Relaxed structures from a DFT study of Ga on Hf's site near the interface of amorphous HfO2 on amorphous InGaZnO4

They can include metastable forms and reference structures, such as a clean host or a free molecule. Learned potentials proposed many of the starting structures, and made any amorphous part.

A periodic cell (Ga21Hf39In20O160Zn20, charge +1), relaxed in r2SCAN:
260
Lattice="11 0 0 0 11 0 0 0 26.3517" pbc="T T T"
O 7.827 1.016 0.024
O 6.066 8.391 0.147
In 1.729 9.338 0.176
O 5.189 0.054 0.505
O 4.405 5.748 0.46
O 3.461 8.317 0.62
Ga 0.929 4.301 0.678
In 9.395 2.214 0.879
O 10.411 5.578 0.896
Zn 5.232 2.024 0.974
O 0.239 7.971 1.089
O 7.664 9.775 1.533
O 7.215 5.467 1.746
Zn 7.03 7.571 1.666
In 9.738 9.587 1.836
O 0.788 10.305 1.815
In 1.928 1.038 1.912
O 1.893 5.381 1.908
In 4.827 9.556 1.87
O 0.889 2.884 2.004
Zn 7.269 0.581 2.08
O 3.706 2.142 2.206
In 3.668 6.605 2.249
O 6.689 2.443 2.271
Ga 9.033 5.526 2.277
O 8.851 7.478 2.315
Ga 0.685 6.755 2.423
O 9.269 0.871 2.625
O 9.262 3.664 2.648
O 5.386 7.759 2.814
Zn 2.947 3.763 2.886
Zn 6.202 4.196 2.892
O 3.21 10.444 2.871
O 2.007 7.822 3.105
O 4.516 4.868 3.447
O 5.864 10.876 3.403
O 10.509 5.934 3.633
Ga 1.602 9.604 3.579
Zn 4.241 0.94 3.74
In 0.136 3.844 3.792
Zn 8.171 2.457 3.851
O 10.404 9.317 3.905
O 1.24 0.637 4.09
O 7.721 6.016 4.546
In 9.185 7.627 4.522
In 10.213 0.401 4.593
O 2.019 4.031 4.584
In 5.836 7.214 4.79
Ga 6.863 10.401 4.848
O 3.709 6.827 4.933
O 6.779 3.292 4.996
O 7.346 8.681 4.966
O 8.189 0.706 5.222
O 10.213 2.65 5.199
O 3.749 1.748 5.405
O 2.072 9.43 5.435
In 3.68 4.812 5.547
Ga 7.297 4.818 5.88
In 2.032 0.628 6.093
Zn 5.441 2.18 6.071
Ga 3.023 8.011 6.116
O 5.989 0.102 6.327
O 5.67 5.611 6.314
O 9.955 7.533 6.478
O 10.976 10.757 6.495
O 4.791 8.472 6.697
Zn 0.425 8.814 6.783
Ga 10.65 3.068 6.948
Ga 7.753 0.992 7.088
O 0.097 4.78 7.427
O 8.361 4.899 7.388
O 1.861 7.441 7.406
Ga 4.893 10.145 7.468
O 1.013 1.933 7.613
O 3.312 4.499 7.574
Ga 9.784 6.109 7.584
O 6.482 2.269 7.694
Zn 5.565 6.958 7.736
O 3.153 10.717 7.702
O 9.207 2.178 7.767
Zn 1.77 5.614 8.083
O 8.469 10.6 8.06
In 10.409 0.402 8.445
O 7.206 7.276 8.691
O 0.605 9.544 8.834
In 7.811 3.477 8.924
O 5.757 10.419 9.042
Zn 2.033 2.273 9.174
Ga 4.213 4.528 9.264
O 4.518 6.439 9.261
O 10.263 6.685 9.329
In 7.568 9.2 9.259
Ga 2.389 9.998 9.256
Zn 5.505 1.391 9.444
O 3.943 2.671 9.559
O 6.107 4.476 10.015
O 3.653 8.903 10.003
O 2.405 5.392 10.107
Ga 10.903 8.342 10.07
O 2.162 0.464 10.292
O 7.182 1.961 10.275
O 10.095 0.933 10.415
Ga 3.156 7.139 10.535
O 9.034 3.972 10.582
In 6.335 6.598 10.557
O 9.28 9.044 10.605
Ga 9.64 5.698 10.777
O 1.345 2.748 10.959
O 1.397 7.905 11.073
O 6.497 8.781 11.098
Ga 4.92 9.838 11.115
O 5.071 0.665 11.317
In 8.309 0.647 11.363
Zn 0.65 0.605 11.561
In 3.396 1.829 11.585
Ga 1.709 4.408 11.634
O 8.187 6.431 11.62
Zn 6.756 3.333 11.699
O 0.006 5.217 11.908
O 4.546 6.749 11.877
O 3.496 3.912 12.146
In 9.868 3.225 12.435
In 8.575 8.442 12.546
O 0.295 9.957 12.581
O 4.225 9.41 12.794
O 7.926 2.166 12.893
Ga 4.461 5.23 12.878
Ga 1.055 8.326 12.961
O 8.104 10.504 13.041
O 6.187 4.527 13.144
O 10.774 1.552 13.202
O 2.654 1.009 13.346
O 10.388 7.482 13.358
O 2.012 6.698 13.452
Zn 5.514 8.244 13.489
O 1.177 3.915 13.592
Zn 7.768 5.789 13.695
O 7.213 7.617 13.841
O 9.385 4.595 13.981
Zn 10.25 10.716 13.951
Hf 0.221 5.722 14.121
Zn 3.273 10.311 14.167
Hf 1.419 2.119 14.457
Hf 7.429 0.974 14.632
O 4.255 5.519 14.71
O 1.842 8.855 14.758
O 5.655 2.259 15.058
Hf 2.983 7.129 15.269
O 4.704 8.218 15.329
Hf 5.676 4.239 15.367
O 8.973 10.89 15.414
O 0.667 0.315 15.543
O 8.429 2.358 15.739
O 7.339 5.216 15.676
O 6.091 10.842 15.734
O 2.872 2.609 15.848
O 1.641 5.653 15.831
O 0.087 2.797 15.927
O 10.192 6.017 15.906
O 3.363 10.72 16.084
Hf 9.182 4.271 16.185
Hf 4.509 1.274 16.507
Hf 10.008 1.162 16.6
Hf 1.284 9.724 16.711
Hf 5.814 9.06 16.777
O 7.484 8.055 16.924
O 2.387 7.848 17.148
O 10.79 8.259 17.13
O 5.374 4.278 17.308
Hf 0.581 6.401 17.44
Hf 1.748 3.344 17.469
O 10.863 4.33 17.652
O 5.056 7.425 17.915
O 10.436 10.595 17.856
O 5.822 1.466 18.048
O 8.292 4.621 17.957
Hf 6.742 6.124 18.105
Hf 9.022 8.763 18.127
O 9.312 1.981 18.334
O 3.462 2.287 18.276
O 2.229 10.223 18.37
O 2.09 5.141 18.549
O 1.016 1.932 18.603
O 5.075 9.927 18.56
O 7.922 10.398 18.582
Hf 3.498 8.509 18.973
Hf 5.211 3.243 19.103
O 8.104 7.178 19.174
Hf 9.794 3.798 19.305
O 10.573 6.11 19.321
Hf 9.595 0.42 19.662
Hf 2.534 0.836 19.674
O 5.828 5.306 19.667
O 1.66 7.763 19.716
Hf 6.247 0.269 19.757
O 9.958 8.871 19.974
O 6.806 2.496 20.143
O 4.521 1.266 20.427
Hf 1.369 5.741 20.374
O 8.605 4.789 20.547
O 0.447 0.164 20.615
O 4.258 7.591 20.645
O 4.092 3.885 20.711
O 0.409 3.999 20.705
O 2.983 9.941 20.671
O 9.596 2.221 20.82
O 8.024 0.126 20.946
Hf 9.244 6.708 20.893
Hf 0.755 9.108 21.051
O 2.237 1.992 21.337
Hf 4.694 5.71 21.545
O 5.835 9.989 21.589
Hf 7.566 3.472 21.727
O 0.147 6.993 21.756
O 7.836 7.8 21.838
Hf 0.348 2.206 21.864
O 2.553 5.922 21.977
Hf 4.114 2.496 22.234
Hf 4.165 8.998 22.201
O 6.512 5.136 22.262
Hf 7.814 9.749 22.434
O 10.017 9.487 22.549
O 2.061 8.648 22.609
O 6.097 2.388 22.81
O 8.963 5.615 22.878
O 5.075 7.287 23.029
O 4.152 4.314 23.22
O 0.503 0.767 23.429
O 8.59 2.869 23.359
O 3.569 0.79 23.517
O 0.305 3.338 23.524
Hf 7.257 6.657 23.529
Hf 1.51 6.917 23.456
O 2.988 2.072 23.957
O 8.45 10.996 24.03
O 7.19 8.662 24.133
Hf 9.652 4.369 24.379
O 4.077 9.275 24.38
Hf 10.343 10.336 24.352
O 6.042 0.241 24.559
Hf 7.107 2.003 24.625
O 0.097 5.956 24.617
O 2.978 6.384 24.713
O 5.888 5.835 24.891
O 0.593 8.573 24.858
Hf 1.103 1.949 25.009
Hf 4.034 4.472 25.223
Ga 4.244 10.984 25.155
O 8.481 6.271 25.282
Hf 4.622 7.487 25.311
O 5.456 2.989 25.634
O 8.196 3.567 25.717
Hf 7.265 9.998 25.777
O 10.772 0.701 25.928
O 2.293 3.623 25.889
Hf 10.164 7.23 25.879
O 9.278 9.178 25.889
O 2.473 0.382 26.027
O 10.733 3.283 25.96
Zn 7 5.01 26.257

A periodic cell (Ga21Hf39In20O160Zn20, charge -1), relaxed in r2SCAN:
260
Lattice="11 0 0 0 11 0 0 0 26.3517" pbc="T T T"
O 2.411 0.971 0.203
O 6.098 8.379 0.201
O 5.436 0.083 0.399
Zn 4.256 1.693 0.385
O 4.443 5.81 0.464
In 1.872 9.605 0.503
O 3.534 8.413 0.628
Ga 0.858 4.467 0.675
O 0.303 8.164 0.912
In 9.139 2.435 1.013
O 10.407 5.754 1.029
O 7.637 9.946 1.587
Zn 7.061 7.688 1.743
Zn 6.865 0.778 1.762
O 7.223 5.604 1.774
In 4.866 9.672 1.83
O 1.913 5.583 1.851
In 9.695 9.866 1.857
O 0.73 10.466 1.993
In 1.784 1.295 2.18
O 7.076 2.615 2.178
O 0.956 3.194 2.151
In 3.685 6.735 2.209
O 3.769 2.283 2.27
Ga 0.648 6.924 2.311
Ga 9.005 5.686 2.423
O 8.884 7.643 2.359
Zn 6.07 4.15 2.575
O 9.394 1.027 2.676
Zn 2.921 3.946 2.813
O 9.315 3.877 2.82
O 5.386 7.892 2.845
O 3.206 10.527 2.837
O 1.984 7.973 3.041
O 5.844 0.038 3.399
O 4.582 4.955 3.4
Ga 1.601 9.701 3.641
Zn 4.213 1.056 3.741
O 10.581 6.175 3.701
Zn 8.183 2.513 3.85
In 0.154 4.094 3.916
O 10.407 9.462 3.979
O 1.297 0.75 4.219
In 10.243 0.536 4.637
O 2.084 4.153 4.606
O 7.812 6.106 4.56
In 9.235 7.781 4.565
In 5.878 7.266 4.763
Ga 6.887 10.501 4.78
O 3.734 6.885 4.91
O 7.349 8.774 4.96
O 6.834 3.279 5.099
O 8.219 0.757 5.257
O 10.294 2.748 5.253
O 3.773 1.801 5.466
In 3.775 4.857 5.511
O 2.099 9.489 5.478
Ga 7.352 4.861 5.838
Zn 5.477 2.219 6.096
Ga 3.047 8.045 6.108
In 2.073 0.709 6.183
O 6.021 0.128 6.325
O 5.726 5.674 6.279
O 0.015 10.828 6.545
O 9.955 7.624 6.551
O 4.806 8.5 6.718
Zn 0.454 8.876 6.802
Ga 10.662 3.126 7.003
Ga 7.76 1.007 7.1
O 8.385 4.93 7.389
O 1.893 7.482 7.411
O 0.116 4.846 7.455
Ga 4.929 10.176 7.465
O 3.381 4.556 7.559
Ga 9.783 6.164 7.607
O 1.029 2.001 7.671
Zn 5.586 6.983 7.73
O 3.196 10.764 7.747
O 9.219 2.209 7.797
O 6.482 2.255 7.759
Zn 1.819 5.644 8.042
O 8.487 10.633 8.097
In 10.423 0.442 8.475
O 7.236 7.283 8.685
In 7.819 3.495 8.928
O 0.622 9.566 8.864
O 5.776 10.419 9.06
Zn 2.032 2.318 9.229
Ga 4.238 4.548 9.259
O 4.553 6.464 9.271
In 7.594 9.204 9.261
Ga 2.406 10.018 9.269
O 10.267 6.711 9.36
Zn 5.532 1.415 9.461
O 3.947 2.697 9.58
O 6.125 4.484 10.008
O 3.661 8.907 9.997
O 2.444 5.401 10.117
Ga 10.916 8.361 10.092
O 2.165 0.479 10.314
O 7.218 1.966 10.306
O 10.129 0.944 10.448
Ga 3.18 7.147 10.543
O 9.048 3.976 10.592
In 6.362 6.598 10.551
O 9.286 9.057 10.621
Ga 9.653 5.701 10.791
O 1.329 2.782 10.986
O 1.413 7.901 11.085
O 6.509 8.771 11.093
Ga 4.949 9.854 11.077
O 5.078 0.68 11.313
In 8.344 0.638 11.389
Zn 0.674 0.541 11.601
In 3.402 1.837 11.599
O 8.198 6.433 11.626
Zn 6.815 3.315 11.724
Ga 1.728 4.438 11.654
O 0.02 5.225 11.913
O 4.571 6.733 11.893
O 3.49 3.9 12.185
In 9.936 3.203 12.42
In 8.591 8.427 12.566
O 0.244 9.891 12.579
O 4.237 9.402 12.739
O 7.965 2.14 12.919
Ga 4.502 5.199 12.88
Ga 1.046 8.271 12.966
O 6.217 4.502 13.138
O 8.1 10.477 13.05
O 10.761 1.492 13.194
O 2.605 0.955 13.298
O 2.007 6.61 13.423
O 10.382 7.441 13.388
Zn 5.507 8.202 13.421
O 1.124 3.853 13.591
Zn 7.775 5.766 13.732
O 7.21 7.597 13.844
O 9.385 4.554 13.979
Zn 10.248 10.678 13.981
Hf 0.208 5.673 14.146
Zn 3.283 10.265 14.119
Hf 1.397 2.055 14.46
Hf 7.441 0.941 14.645
O 4.266 5.451 14.711
O 1.849 8.789 14.699
O 5.653 2.207 15.036
Hf 2.99 7.054 15.23
O 4.699 8.157 15.254
Hf 5.674 4.177 15.401
O 8.973 10.857 15.439
O 0.645 0.262 15.532
O 7.34 5.156 15.683
O 6.086 10.769 15.67
O 8.42 2.309 15.791
O 2.863 2.574 15.801
O 1.631 5.589 15.823
O 0.067 2.74 15.921
O 10.188 5.961 15.929
O 3.325 10.684 16.004
Hf 9.183 4.214 16.203
Hf 4.49 1.209 16.475
Hf 10.005 1.104 16.672
Hf 5.877 8.961 16.681
Hf 1.282 9.659 16.667
O 7.572 8.018 16.886
O 2.422 7.784 17.074
O 10.812 8.19 17.131
O 5.354 4.188 17.32
Hf 1.723 3.274 17.438
Hf 0.595 6.342 17.469
O 10.835 4.251 17.676
O 5.115 7.293 17.807
O 10.422 10.504 17.866
O 5.803 1.392 17.979
O 8.274 4.533 17.971
Hf 9.038 8.69 18.147
O 3.413 2.211 18.22
Hf 6.727 6.005 18.169
O 2.222 10.176 18.281
O 9.287 1.872 18.406
O 5.08 9.808 18.398
O 0.977 1.823 18.515
O 2.086 5.041 18.535
O 7.932 10.311 18.58
Hf 3.57 8.372 18.87
Hf 5.146 3.122 19.14
O 8.068 7.125 19.205
Hf 9.747 3.713 19.337
O 10.532 6.061 19.306
O 1.641 7.614 19.506
Hf 2.479 0.762 19.635
Hf 6.248 0.17 19.678
O 5.795 5.185 19.688
Hf 9.595 0.296 19.755
O 9.962 8.863 20.041
O 6.78 2.413 20.113
O 4.483 1.192 20.285
Hf 1.353 5.651 20.361
O 4.189 7.414 20.532
O 2.952 9.738 20.466
O 0.507 0.028 20.581
O 8.579 4.713 20.596
O 0.363 3.961 20.685
O 4.107 3.725 20.791
Hf 0.936 8.963 20.847
O 7.942 0.134 20.927
O 9.608 2.129 20.869
Hf 9.22 6.673 20.919
O 2.17 1.963 21.285
O 5.857 9.784 21.255
Hf 4.624 5.593 21.593
Hf 7.469 3.381 21.729
O 0.162 6.996 21.672
Hf 0.322 2.21 21.941
O 7.886 7.83 21.888
O 2.488 5.825 21.976
Hf 4.171 9.023 22.099
Hf 4.012 2.214 22.31
O 6.491 5.07 22.285
O 3.875 0.077 22.531
O 2.064 8.569 22.525
Hf 7.611 9.826 22.5
O 6.012 2.324 22.825
O 9.548 10.026 22.84
O 9.008 5.653 22.891
O 5.088 7.262 22.942
O 4.044 4.188 23.256
O 0.482 0.874 23.446
O 8.495 2.881 23.405
Hf 7.24 6.654 23.489
Hf 1.412 6.853 23.478
O 0.25 3.398 23.556
O 7.07 0.139 24.055
O 2.994 1.781 24.155
O 7.113 8.601 24.201
Ga 3.185 10.878 24.196
O 4.254 9.315 24.305
Hf 9.628 4.392 24.417
O 0.077 8.213 24.362
Hf 10.653 10.264 24.459
Hf 7.009 2.139 24.693
O 2.978 6.49 24.689
O 0.148 5.791 24.816
O 5.845 5.847 24.849
O 1.687 10.075 24.872
Hf 1.088 2.006 25.129
Hf 3.978 4.527 25.212
O 8.451 6.29 25.268
Hf 4.653 7.564 25.267
O 5.301 2.953 25.638
O 8.083 3.676 25.739
Hf 10.104 7.293 25.841
Hf 7.226 9.976 25.804
O 10.73 0.711 25.921
O 2.217 3.783 25.901
O 9.24 9.319 25.879
O 10.635 3.324 26.099
O 7.884 1.059 26.236
Zn 6.969 5.209 26.285

A periodic cell (Ga21Hf39In20O160Zn20, charge -1), relaxed in r2SCAN:
260
Lattice="11 0 0 0 11 0 0 0 26.3517" pbc="T T T"
O 7.936 1.087 0.037
O 6.029 8.399 0.133
In 1.768 9.375 0.111
O 4.369 5.685 0.446
Ga 0.825 4.322 0.697
O 3.418 8.271 0.672
O 5.534 0.064 0.768
Zn 5.205 1.982 0.923
In 9.591 2.089 0.928
O 10.371 5.601 0.873
O 0.225 7.978 1.088
O 7.725 9.738 1.542
Zn 7.021 7.565 1.602
O 7.184 5.458 1.671
In 9.754 9.551 1.84
O 0.797 10.29 1.806
In 1.91 1.034 1.908
In 4.801 9.529 1.862
O 0.725 2.808 1.966
O 1.826 5.335 1.977
Zn 7.176 0.532 2.071
O 3.663 2.152 2.181
Ga 8.992 5.502 2.232
In 3.629 6.591 2.183
O 8.815 7.434 2.338
O 6.567 2.405 2.393
Ga 0.651 6.767 2.436
O 9.226 3.664 2.641
O 9.227 0.874 2.693
Zn 6.148 4.216 2.764
O 5.365 7.716 2.793
Zn 2.957 3.783 2.871
O 3.206 10.457 2.862
O 1.992 7.8 3.136
O 4.519 4.877 3.468
O 5.857 10.799 3.508
O 10.49 5.922 3.64
Ga 1.611 9.596 3.57
Zn 4.293 0.953 3.704
Zn 8.095 2.433 3.782
In 0.106 3.838 3.784
O 10.393 9.287 3.916
O 1.226 0.612 4.091
O 7.699 5.941 4.53
In 9.157 7.584 4.515
In 10.197 0.385 4.603
O 2.01 3.971 4.572
In 5.816 7.121 4.739
Ga 6.864 10.325 4.922
O 3.695 6.794 4.986
O 7.314 8.59 5.038
O 6.843 3.179 5.115
O 10.234 2.631 5.21
O 8.201 0.609 5.291
O 3.763 1.729 5.397
O 2.082 9.422 5.438
In 3.66 4.769 5.553
Ga 7.296 4.764 5.886
In 2.04 0.616 6.077
Zn 5.453 2.126 6.089
Ga 3.018 8.002 6.139
O 5.665 5.556 6.323
O 5.997 0.063 6.399
O 9.943 7.514 6.475
O 10.98 10.74 6.507
O 4.762 8.457 6.755
Zn 0.41 8.802 6.766
Ga 10.651 3.056 6.948
Ga 7.751 0.976 7.111
O 0.089 4.77 7.441
O 8.35 4.896 7.407
O 1.834 7.441 7.42
Ga 4.875 10.123 7.517
O 1.015 1.923 7.613
O 3.284 4.484 7.585
Ga 9.773 6.099 7.59
Zn 5.576 6.931 7.717
O 3.142 10.727 7.72
O 6.465 2.231 7.75
O 9.206 2.172 7.778
Zn 1.756 5.616 8.092
O 8.463 10.605 8.127
In 10.415 0.397 8.448
O 7.202 7.26 8.699
In 7.808 3.465 8.933
O 0.592 9.539 8.85
O 5.736 10.396 9.1
Zn 2.033 2.274 9.17
Ga 4.206 4.525 9.263
O 4.516 6.43 9.256
O 10.256 6.684 9.333
In 7.562 9.178 9.28
Ga 2.372 9.994 9.262
Zn 5.513 1.392 9.458
O 3.938 2.672 9.567
O 6.1 4.465 10.017
O 3.638 8.896 9.999
O 2.398 5.394 10.111
Ga 10.896 8.337 10.084
O 2.16 0.464 10.298
O 7.19 1.958 10.299
O 10.109 0.93 10.418
Ga 3.151 7.135 10.536
O 9.046 3.966 10.578
In 6.324 6.581 10.561
O 9.272 9.029 10.623
Ga 9.633 5.694 10.779
O 1.341 2.756 10.948
O 1.392 7.899 11.081
O 6.485 8.754 11.109
Ga 4.925 9.845 11.092
O 5.066 0.677 11.331
In 8.33 0.64 11.368
Zn 0.658 0.604 11.574
In 3.389 1.837 11.585
Ga 1.698 4.412 11.639
O 8.178 6.42 11.623
Zn 6.74 3.312 11.715
O 0.003 5.228 11.908
O 4.533 6.74 11.879
O 3.48 3.914 12.156
In 9.866 3.225 12.441
In 8.566 8.432 12.562
O 0.274 9.944 12.568
O 4.219 9.415 12.77
O 7.928 2.158 12.896
Ga 4.45 5.227 12.893
Ga 1.049 8.32 12.968
O 8.066 10.49 13.029
O 6.17 4.517 13.136
O 10.766 1.546 13.194
O 2.626 1.003 13.325
O 10.38 7.481 13.367
O 2.004 6.684 13.452
Zn 5.5 8.246 13.477
O 1.155 3.905 13.586
Zn 7.746 5.77 13.699
O 7.194 7.603 13.841
O 9.38 4.595 13.975
Zn 10.262 10.711 13.957
Hf 0.213 5.717 14.131
Zn 3.277 10.311 14.153
Hf 1.417 2.113 14.469
Hf 7.41 0.966 14.627
O 4.248 5.518 14.72
O 1.838 8.853 14.735
O 5.638 2.254 15.06
Hf 2.973 7.133 15.275
O 4.689 8.221 15.311
Hf 5.653 4.231 15.402
O 8.96 10.884 15.39
O 0.657 0.319 15.516
O 8.412 2.356 15.721
O 7.331 5.188 15.651
O 6.079 10.828 15.716
O 2.865 2.627 15.836
O 1.628 5.649 15.833
O 0.072 2.801 15.92
O 10.178 6.016 15.904
O 3.339 10.735 16.05
Hf 9.171 4.267 16.19
Hf 4.503 1.269 16.521
Hf 9.989 1.163 16.581
Hf 1.28 9.735 16.714
Hf 5.819 9.04 16.773
O 7.495 8.047 16.918
O 2.375 7.855 17.133
O 10.777 8.262 17.122
O 5.36 4.273 17.331
Hf 0.57 6.415 17.45
Hf 1.742 3.362 17.473
O 10.855 4.341 17.651
O 10.455 10.603 17.817
O 8.279 4.622 17.948
O 5.064 7.4 17.891
O 5.824 1.468 18.03
Hf 9.012 8.756 18.136
Hf 6.716 6.108 18.155
O 9.297 1.978 18.297
O 3.441 2.286 18.255
O 2.224 10.277 18.334
O 5.075 9.916 18.515
O 7.924 10.399 18.545
O 0.994 1.979 18.628
O 2.079 5.152 18.553
Hf 3.514 8.5 19.01
Hf 5.185 3.215 19.16
O 8.08 7.193 19.204
Hf 9.79 3.779 19.302
O 10.547 6.144 19.309
Hf 9.633 0.412 19.647
Hf 6.274 0.253 19.745
Hf 2.523 0.848 19.683
O 5.812 5.289 19.692
O 1.619 7.78 19.67
O 9.945 8.964 19.967
O 6.812 2.503 20.162
O 4.522 1.27 20.358
Hf 1.348 5.777 20.375
O 8.593 4.777 20.529
O 0.483 0.172 20.601
O 4.216 7.578 20.63
O 2.952 9.924 20.598
O 0.377 4.05 20.711
O 9.659 2.202 20.752
O 4.128 3.83 20.784
O 8.065 0.167 20.915
Hf 9.221 6.683 20.919
Hf 0.764 9.127 21.031
O 2.225 2.02 21.36
O 5.934 9.931 21.432
Hf 4.642 5.722 21.593
Hf 7.505 3.535 21.747
O 0.123 7.037 21.742
Hf 0.342 2.247 21.875
O 7.876 7.832 21.865
O 2.506 5.93 21.987
Hf 4.087 2.332 22.335
O 6.489 5.211 22.277
Hf 4.132 9.242 22.272
Hf 7.83 9.78 22.398
O 2.045 8.684 22.586
O 10.005 9.574 22.573
O 3.93 0.239 22.802
O 6.12 2.423 22.864
O 8.925 5.635 22.856
O 5.032 7.384 23.058
O 8.686 2.871 23.247
O 4.131 4.319 23.201
O 0.528 0.828 23.437
O 0.4 3.408 23.513
Hf 1.504 6.962 23.457
Hf 7.211 6.739 23.563
O 8.379 0.112 24.022
O 7.128 8.791 24.11
O 3.244 2.171 24.276
Hf 9.658 4.403 24.331
Hf 10.303 10.427 24.376
O 3.961 9.289 24.491
Hf 7.214 2.024 24.613
O 0.063 6.018 24.587
Ga 4.016 0.234 24.678
O 5.908 0.404 24.724
O 2.923 6.365 24.719
O 0.575 8.638 24.843
O 5.848 5.876 24.866
Hf 1.23 2.04 24.972
Hf 3.963 4.359 25.168
O 8.452 6.411 25.251
Hf 4.56 7.477 25.292
O 8.159 3.678 25.539
O 5.551 3.124 25.751
Hf 10.136 7.295 25.844
Hf 7.16 10.075 25.817
O 10.693 3.289 25.909
O 9.261 9.251 25.854
O 2.537 0.358 25.995
O 10.895 0.734 25.951
O 2.213 3.699 25.995
Zn 6.802 4.886 26.229
